orthorhombic LiYbTe$_{2}$ in Imma, No. 74 / r²SCAN / effective mass of electrons 0.33 m_0
cubic Ne (neon) in Im-3m, No. 229, P = 2 GPa / rVV10 / effective mass of electrons 0.73 m_0; vs measured: Ne (solid, Fm-3m) at ambient pressure: electron mass = 0.5 m_e (from Wannier series of methyl iodide impurity, impurity absorption spectra)